Compound  System  Method  Remark  Result
(OH + H)/GaAs(110) (one Ga-OH bond per top Ga, one As-H bond per top As)  Cl atom (in ClMoO2; bonded to Mo) of the adsorbed product of the step O-H* + MoO2Cl2 → O-MoO2Cl* + HCl, coverage = 0.74/nm2  r2SCAN+rVV10  the surface is metastable, as it has a lower form; the product may have lower forms  r(Cl-Mo) 2.26 Å; perpendicular height above the outermost heavy atom of the adsorbate-free substrate 3.3 Å
low-cristobalite SiO$_{2}$ (101) facet terminated by single silanols at 4.9/nm²  Cl atom (in Cl3MoO; bonded to Mo; one of 3 alike) of the adsorbed product of the step O-H* + MoOCl4 → O-MoOCl3* + HCl, coverage = 0.61/nm2  r2SCAN+rVV10  the product may have lower forms  r(Cl-Mo) 2.32 Å; perpendicular height above the outermost heavy atom of the adsorbate-free substrate 2.7 Å
bare hexagonal La2O3(0001)  Cl atom (in ClMoO2; bonded to Mo) of the adsorbed product of the step MoO2Cl2 → MoO2Cl* + Cl*, coverage 0.83 per nm²  r2SCAN+rVV10  the product may have lower forms  r(Cl-Mo) 2.29 Å; perpendicular height above the outermost heavy atom of the adsorbate-free substrate 4.4 Å
hydroxyl-terminated bixbyite Y$_{2}$O$_{3}$(111) with 3.1 bridging OH groups per square nanometer  Cl atom (in ClMoO2; bonded to Mo) of the adsorbed product of the step O-H* + MoO2Cl2 → O-MoO2Cl* + HCl, coverage = 0.52/nm2  r2SCAN+rVV10  the product may have lower forms  r(Cl-Mo) 2.27 Å; perpendicular height above the outermost heavy atom of the adsorbate-free substrate 3.8 Å
clean Mo(110)  Cl atom (in ClMoO2; bonded to Mo) of reacted MoO2Cl2 (split into ClMo (on Mo), 2 × O (on Mo) and Cl (on Mo)), coverage = 0.89/nm2  r2SCAN+rVV10  other products may be lower  r(Cl-Mo) 2.30 Å; perpendicular height above the outermost heavy atom of the adsorbate-free substrate 4.1 Å
clean Ge(100)-p(2×2) surface with asymmetric dimers  Cl atom (bonded to Mo, and to Ge of the surface) of intact adsorbed MoO2Cl2, coverage = 0.78/nm2  r2SCAN+rVV10  -  r(Cl-Mo) 2.53 Å; Cl–Ge(surf) bond length 2.44 Å; perpendicular height above the outermost heavy atom of the adsorbate-free substrate 1.7 Å
clean Co(0001)  Cl atom (bonded to Mo, and to 2 Co of the surface; one of 2 alike) of intact adsorbed MoCl5, coverage = 1.19/nm2  r2SCAN+rVV10  at best metastable, as a reacted form is lower  r(Cl-Mo) 2.57 Å; distance from Cl to the nearest surface Co atom 2.33 Å; longest Cl–Co bond length to the surface 2.52 Å; perpendicular height above the outermost heavy atom of the adsorbate-free substrate 2.2 Å
bare Ir(111)  Cl atom (bonded to Mo) of intact adsorbed MoOCl4, coverage 0.98 per nm²  r2SCAN+rVV10  partly dissociated, with a bond stretched by over 18%; at best metastable, as a reacted form is lower  r(Cl-Mo) 2.29 Å; perpendicular height above the outermost heavy atom of the adsorbate-free substrate 4.4 Å